Formula  Symmetry  Functional  Remark  Result
K2Li2PtO4  C2/m  r²SCAN  without LO-TO splitting  highest zone-center phonon frequency 714 cm⁻¹
Co2AlSi  P4/mmm  HSE  -  net magnetic moment 0.35 μB per atom
Ga4AlP3As2  R3m  r²SCAN  -  lowest optical phonon at the zone centre (negative if imaginary) 49.97 cm⁻¹; mean electronic relative permittivity 9.594; long-wavelength refractive index (mean over directions) 3.097
Ni5In  P-62m  r²SCAN  -  density of states within about 0.2 eV of the Fermi level 1.184 states/eV per atom; spin polarisation near the Fermi level -61.86 %; largest spin moment on one atom 0.603 μB